Computed values

GGA-PBEsol gives a selenium-on-antimony substitution (site 1 of 2) in hexagonal GeSb4Te7 (No. 164) (on 1 of 16 sublattice sites) (remark: doubtful: it includes the strain energy of another functional's geometry) a substitution energy of 1.22 eV.
r²SCAN gives Nb substituting for Ge (site 2 of 2) in Ge (P43212) (1 in 24) (remark: doubtful: it includes the strain energy of another functional's geometry) a substitution energy of 2.71 eV.
PET-OMAD-S (machine-learned potential) predicts that a bismuth-on-tellurium substitution in stannite-type Cu2CdGeTe4 (on 1 of 16 sublattice sites) has a substitution energy of 1.03 eV.
PET-OMat-S (machine-learned potential) gives a gold-on-palladium substitution (site 1 of 2) in TiAl3-type VPd3 (on 1 of 24 sublattice sites) a substitution energy of 0.19 eV.
HSE gives an oxygen-on-nitrogen substitution (site 2 of 4) in ordered TaW0.5Mo1.5N2 (No. 99) (on 1 of 16 sublattice sites) a substitution energy of -0.55 eV.
PET-OMat-S (machine-learned potential) gives a phosphorus-on-sulfur substitution (site 1 of 6) in WVS3Se (No. 156) (on 1 of 18 sublattice sites) (remark: doubtful: it includes the strain energy of another functional's geometry) a substitution energy of 1.45 eV.
r²SCAN gives a chlorine-on-tellurium substitution in kotulskite (PdTe) (on 1 of 16 sublattice sites) a substitution energy of -0.10 eV.
r2SCAN+rVV10 gives a nickel-on-scandium substitution in scheelite ScVO4 (on 1 of 10 sublattice sites) a substitution energy of 9.40 eV.
r2SCAN+D3(BJ)-ATM gives a lithium-on-mercury substitution in Ag2HgSnTe4 (No. 121) (on 1 of 4 sublattice sites) (remark: doubtful) a substitution energy of -1.27 eV.
MACE-MPA-0 (machine-learned potential) gives N substituting for O (site 2 of 5) in MgZn4O5 (R3m) (1 in 20) a substitution energy of 4.07 eV.
PET-OMAD-S (machine-learned potential) predicts that an arsenic-on-nitrogen substitution (6-fold site) in LaTaN2O (No. 42) (on 1 of 16 sublattice sites) has a substitution energy of 2.02 eV.
GGA-PBEsol predicts that a fluorine-on-oxygen substitution (2-fold site) in CdPtRh2O6 (No. 65) (on 1 of 24 sublattice sites) has a substitution energy of -1.02 eV.
r²SCAN gives Zn substituting for Pt in Pt4Ag5 (I4/mmm) (1 in 12) (remark: doubtful) a substitution energy of -1.04 eV.
GAM gives a tin-on-gallium substitution (next to 1 In and 3 Se) in ordered In0.5Ga0.5Se (No. 187) (on 1 of 12 sublattice sites) (remark: doubtful: it includes the strain energy of another functional's geometry) a substitution energy of 0.95 eV.
r2SCAN+SOC gives a germanium-on-phosphorus substitution (site 3 of 3) in In5AlP6 (No. 5) (on 1 of 18 sublattice sites) (remark: doubtful: it includes the strain energy of another functional's geometry) a substitution energy of 1.90 eV.
r2SCAN+SOC predicts that Cd substituting for Zn in MgZnSn (Cmc21) (1 in 8) (remark: doubtful: it includes the strain energy of another functional's geometry) has a substitution energy of 0.23 eV.
HSE gives a selenium-on-tungsten substitution in orthorhombic WP2 (on 1 of 12 sublattice sites) a substitution energy of 4.19 eV.
GGA-PBEsol predicts that a sodium-on-tantalum substitution in D022 TaAl3 (on 1 of 9 sublattice sites) has a substitution energy of 2.46 eV.
r²SCAN gives a tin-on-arsenic substitution (site 1 of 3) in In6NP2As3 (No. 1) (on 1 of 12 sublattice sites) (remark: doubtful) a substitution energy of 1.96 eV.
AM05 predicts that a zinc-on-nickel substitution in Ti3Ni4Ge2Si2 (No. 12) (on 1 of 12 sublattice sites) (remark: doubtful: it includes the strain energy of another functional's geometry) has a substitution energy of 1.48 eV.
r2SCAN+rVV10 predicts that a zinc-on-copper substitution in Ti2Pt2NiCuAl2 (No. 115) (on 1 of 4 sublattice sites) (remark: doubtful: it includes the strain energy of another functional's geometry) has a substitution energy of 0.13 eV.
GGA-PBEsol gives a zinc-on-aluminum substitution (site 2 of 2) in ordered Ga0.4Al0.6N (No. 44) (on 1 of 15 sublattice sites) a substitution energy of 4.41 eV.
WC gives an yttrium-on-barium substitution in Ba4BiSe2 (No. 141) (on 1 of 16 sublattice sites) (remark: doubtful: it includes the strain energy of another functional's geometry) a substitution energy of 1.15 eV.
r²SCAN predicts that an oxygen-on-nitrogen substitution (site 1 of 8) in ordered Sc0.25In0.25Al0.5N (No. 156) (on 1 of 32 sublattice sites) (remark: doubtful) has a substitution energy of -2.10 eV.